Task: estimate the SevenNet-0+D3(BJ) (machine-learned potential) result for monoclinic Sb₂STe₂ in Cm, #8.
Answer: formation energy -0.15 eV per atom

Task: estimate the GGA-PBEsol result for LaVN2Br2 in Pmm2 (remark: doubtful).
Answer: near-Fermi-level density of states (DOS, window half-width ≈ 0.2 eV) 0.159 states/eV per atom

Q: What does GGA-PBE give for monoclinic Ga₂InAlSb₄ in Pm, #6 (+0.8% equibiaxial strain in (001))?
A: The E(ε) − E(0) is 0.948 meV atom⁻¹.

Task: estimate the PBE+D3(BJ) result for orthorhombic Ca₃SrSi₈ in C222, #21 (-2.4% uniaxial deformation along [010]).
Answer: near-Fermi-level density of states (DOS, window half-width ≈ 0.4 eV) 0.293 states/eV per atom